According to GGA-PBE, Fe2GaSb (P21) has a net magnetization of 0.67 μ_B/atom.